Computed values

otherwise H-covered Si0.5Ge0.5(001)-2×1, reaction SiHCl3(g) → SiHCl2* + Cl* (dissociative adsorption) at the two atoms of one dimer (bare Si and bare Si), 2.46 nm² cell by transition-state theory on ωB97M-V//r2SCAN+rVV10 (remark: r2SCAN+rVV10 missed its lab check on barriers; one random arrangement of the alloy) -> log10 of the gas-surface reaction rate in s⁻¹ per free site at a reactant gas pressure of 1 Torr and 400 °C 2.5, log10 of the gas-surface reaction rate in s⁻¹ per free site at a reactant gas pressure of 1 Torr and 600 °C 2.3, log10 of the gas-surface reaction rate in s⁻¹ per free site at a reactant gas pressure of 1 Torr and 800 °C 2.2, log10 of the gas-surface reaction rate in s⁻¹ per free site at a reactant gas pressure of 1 Torr and 1000 °C 2.1, log10 k<sub>ads</sub>→TS (k in s⁻¹) at 400 °C 9.9, log10 k<sub>ads</sub>→TS (k in s⁻¹) at 600 °C 10.3
amorphous Si<sub>3</sub>N<sub>4</sub> film surface with NH<sub>2</sub> and NH site densities of 4.3 and 4.3 nm⁻², respectively, reaction [C4H7O2]* + HfCl4 → Cl* + [C4H7O2]HfCl3 at a full inhibitor layer of butanoic acid (bound by nPrCOOH + NH2* → C4H7O2* + NH3; 4.3 per nm²), less one molecule per cell,, in-plane cell area 1.16 nm², pressure of the gas 10 Pa by transition-state theory on rev-vdW-DF2//r2SCAN+rVV10 (remark: not checked against measurements; an unconfirmed saddle; its edge-sharing tetrahedra may be unusually reactive; one patch of a glass that a learned potential made; the slab has a lower form; with estimated vibrations) -> lg(r<sub>net</sub> / s⁻¹) per site, competing pathways excluded, T = 150 °C -8.8, lg(r<sub>net</sub> / s⁻¹) per site, competing pathways excluded, T = 250 °C -6.3, lg(r<sub>net</sub> / s⁻¹) per site, competing pathways excluded, T = 350 °C -5.4
isolated neutral P–Ca diatomic system, lowest-energy electronic solution found, vs. two non-interacting atoms by scalar-relativistic Hartree-Fock (remark: not checked against measurements) -> interaction energy ΔE<sub>int</sub> at 1.6 Å 9.843 eV, interaction energy ΔE<sub>int</sub> at 1.8 Å 5.394 eV, interaction energy ΔE<sub>int</sub> at 2 Å 2.804 eV, interaction energy ΔE<sub>int</sub> at 2.2 Å 0.949 eV
cubic Al<sub>2</sub>La in #227 by PBEsol + defect scattering theory (remark: not checked against measurements; this defect holds the excess only above a site fraction of about 4e-11 at 400 °C) -> ρ<sub>0</sub> per at.% of excess Al, dilute limit, excess accommodated by off-center Al_La antisites 35.2 micro-ohm cm
hydrogen-covered silicon (001)-2×1 surface containing nonrebonded SB steps, reaction Si3H8(g) + H* → Si2H5* + SiH4(g) (exchange with a surface group; the molecule's Si atom gives one of its own H atoms to the leaving group, and takes the surface's) at a surface Si atom at a step's edge, cell cross-section 4.73 nm² parallel to the surface by r2SCAN+rVV10 (remark: not checked against measurements) -> activation barrier from the adsorbed state 1.67 eV, apparent activation energy (TS relative to the separated reactants) 1.31 eV, reverse barrier from the adsorbed products 1.67 eV, energetic span δE, max(E<sub>j</sub> − E<sub>i</sub>) with state j after state i, desorption included 1.67 eV
fully strained (unrelaxed in-plane) epitaxial Ti layer on Nb(100) by r2SCAN+rVV10 (remark: this method missed its lab check on wetting) -> energy per atom to add ML 1, referenced to strain-free bulk metal (negative if wetting) -0.49 eV, energy cost per atom of growing monolayer 2 from strain-free bulk metal 0.22 eV, energy cost per atom of growing monolayer 3 from strain-free bulk metal 0.06 eV, change in surface free energy from the first ML at 0 K, with the metal chemical potential set to the bulk metal -0.72 J/m², binding energy per atom of the first monolayer relative to free atoms (positive = bound) 5.36 eV, energy per atom to bury the first monolayer beneath the top substrate layer 0.63 eV
amorphous InGaZnO4 of low density (5.24 g/cm³), O atom (bonded to 2 In and 2 Zn at 2.09 to 2.28 Å), defect-free, quenched sample 7 by LAK on r2SCAN geometries (remark: such values missed their lab check; a learned potential made the glass) -> nuclear quadrupole coupling constant C_Q of ¹⁷O -2.14 MHz
reaction BCl(NH<sub>3</sub>)(g) + e⁻ → BCl⁻(g) + NH<sub>3</sub>(g) by B2GP-PLYP-D3(BJ)//ωB97X-D3(BJ) (remark: not checked against measurements) -> thermodynamic energy threshold E<sub>thr</sub> at 0 K 0.29 eV
N dopant at the O site of amorphous Ga-Zn-O with cation ratio Ga:Zn = 1:5, at the oxygen site with four zinc nearest neighbours at 1.90, 1.95, 1.99 and 2.06 Å prior to defect formation by DD-PBE0 (remark: a learned potential made the glass; not checked against measurements, and a related check on crystals missed; a single hole may be bound too weakly; one site in one model) -> E<sub>CBM</sub> - E(+/0) 1.94 eV, E<sub>CBM</sub> - E(0/-) 1.50 eV, E(+/0) - E<sub>VBM</sub> 1.65 eV, E(0/-) - E<sub>VBM</sub> 2.09 eV
NO/h-BN (single molecule, free-standing monolayer, vacancy of one N and its three neighbours, 6 rim atoms replaced by O), in its physisorption well on the way in by HSE06-D3(BJ) on r2SCAN+rVV10 geometries -> M<sub>tot</sub> (spin) 1 Bohr magnetons, theoretical occupied–unoccupied gap at the Brillouin-zone centre (68-atom periodic sheet) 2.89 eV
hydroxylated MgO(111) with 9.8 of its 13.1 bridging OH groups per nm² replaced by Cl, simulation cell with a 0.92 nm² cross-section parallel to the surface by HSE06//r2SCAN+rVV10 (remark: a rebuilt layer, which a real surface needn't reach; this coverage is unstable against its neighbours, or a lower structure was missed) -> ΔV<sub>vac</sub> relative to the unmodified surface, referenced to the bulk-like potential in the slab interior 4.33 eV
orthorhombic HfO<sub>2</sub> in #29, diffusion of interstitial N, path: the lowest for long-range travel along one line, charge -3 by r2SCAN (remark: depends on the cell's size; a rival form or path lies close; it may have changed its form; not checked against measurements) -> activation energy for migration under -2% biaxial strain in the (001) plane 1.159 eV
Ir in Fm-3m, N-O pair (interstitial N and O off-centre on a vacant Ir site), 108-site supercell, 2.27 Å apart, sharing no host neighbours, N beside 3 Ir, O beside 3 Ir by PBEsol on rescaled r2SCAN geometries (remark: not checked against measurements; may include binding to the vacancy beside O; the interaction reaches far, so further shells and periodic images may matter) -> binding energy (positive for attraction) 0.854 eV
gas-phase dissociative ionization e⁻ + Co(CO)(NO)(CNMe) → Co(CO)(NO) + CNMe⁺ + 2 e⁻, CNMe: methyl isocyanide by PBE0-D3(BJ)//ωB97X-D3(BJ) (remark: not checked against measurements) -> thermodynamic energy threshold E<sub>thr</sub> at 0 K 12.83 eV
SiF3 adsorbed on Ni/Si-terminated NiSi(111) by r2SCAN+rVV10//rev-vdW-DF2 (remark: the same calculation in rev-vdW-DF2 missed its lab check) -> E<sub>form</sub> (ref. HF(g), SiH<sub>4</sub>(g), H<sub>2</sub>(g)) -5.03 eV
cleavage of the Zn–O bond in the Zn(OH)(H<sub>2</sub>O)<sub>2</sub>–OZn(OH)(H<sub>2</sub>O)<sub>2</sub> cluster (a model of In, Ga, Zn or Sn oxide, e.g. IGZO or ITO) by aqueous HF<sub>2</sub>⁻, 3 additional explicit water molecules, 1 M etchant, pathway in which the metal first binds the incoming group by r2SCAN-D4/SMD//B3LYP-D4 (remark: this method missed its lab check; the change with temperature is unreliable; the metal has fewer neighbors than in many solids, so may react far more easily than its film; the metal may hold too few waters; ωB97M-V's barriers on metals are below measured ones; forms with a further bridge, which can be much lower, were left out) -> per-bond log10 TST rate (rate in s⁻¹) for 1 M etchant at T = 80 °C 6.2